According to r2SCAN + spin-orbit coupling, Rb2H(BH4) (space group Imm2) has a valence-band spin splitting of 3 meV and a magnitude of the conduction-band spin splitting of 0.00 meV.
According to r2SCAN+U, V₂O₃F (space group Imma) has a n(V 3d) per atom summed over filled states of 3.0, a vanadium 3d band centre (filled states only, valence band top at zero) of -3.12 eV, a n(O 2p) per atom summed over filled states of 4.9, an oxygen 2p band centre (filled states only, valence band top at zero) of -4.32 eV, a n(F 2p) per atom summed over filled states of 5.6 and a fluorine 2p band centre (filled states only, valence band top at zero) of -5.99 eV.